Calculated properties

Calculations on the band of the O-H stretch of hydrogen-bonded OH bonded to Hf and Si (one mode per cell) at the reacting site after the step O-H* + (O)2Hf(NEtMe)2* → (O)3Hf(NEtMe)* + HNEtMe (earlier: Hf(NEtMe)4 binds at O-H and loses NEtMe as HNEtMe, then the grafted group loses NEtMe as HNEtMe to another O-H) on amorphous SiO2 with 4.1 OH per nm² (1.5 nm² cell) with PBEsol (remark: not checked against measurements; one small patch, and a learned potential made the glass; the product may have lower forms) yield an infrared intensity (per cell, field normal to the surface) of 3.0 km/mol.